Calculated properties

bare Ru(0001) surface, ordered monolayer of the carboxylic acid C12H24O3 (R-COOH → RCOO* + ½ H2, R = 11-hydroxyundecyl), molecular coverage 5.29 nm⁻², 1 per periodic cell by BEEF-vdW on rev-vdW-DF2 geometries (remark: this kind of calculation missed its lab check; such changes were mostly too negative) → work function difference (coated minus uncoated) -2.01 eV
bare Cu(111), ordered monolayer of the alcohol C8H18O (R-OH → RO* + ½ H2, R = octyl), 5.21 molecules per nm², 2 per cell by r2SCAN+rVV10 on rev-vdW-DF2 geometries (remark: this kind of calculation missed its lab check; such changes were mostly too negative) → work function difference (coated minus uncoated) -1.54 eV
bare (001)-oriented monoclinic HfO$_2$ surface, ordered monolayer of the phosphonic acid C6H7O3P (R-PO(OH)2 → RPO3H* + H*, R = phenyl, H* on a surface anion), molecular coverage 3.79 nm⁻², 2 per periodic cell by r2SCAN+rVV10 on rev-vdW-DF2 geometries (remark: this kind of calculation missed its lab check; such changes were mostly too negative; includes a rearrangement of the surface) → work function shift relative to the uncoated surface, from the vacuum potential step in the absence of band bending -1.78 eV
α-Al$_2$O$_3$ (surface orientation (0001), no adsorbates), ordered monolayer of the amine C8H19N (R-NH2 → RNH2*, R = octyl), molecular coverage 2.56 nm⁻², 1 per periodic cell by r2SCAN+rVV10 on rev-vdW-DF2 geometries (remark: this kind of calculation missed its lab check; such changes were mostly too negative) → work function shift relative to the uncoated surface, from the vacuum potential step in the absence of band bending -1.81 eV
bare Mo(110) surface, ordered monolayer of the alkyne C6H10 (R-C≡CH → RCC* + ½ H2, R = butyl), molecular coverage 4.09 nm⁻², 2 per periodic cell by rev-vdW-DF2 (remark: this kind of calculation missed its lab check; such changes were mostly too negative) → work function difference (coated minus uncoated) -0.88 eV
bare W(110), ordered monolayer of the thiol C4H10S (R-SH → RS* + ½ H2, R = butyl), 4.72 molecules per nm², 1 per cell by rev-vdW-DF2 (remark: this kind of calculation missed its lab check; such changes were mostly too negative) → work function difference (coated minus uncoated) -1.99 eV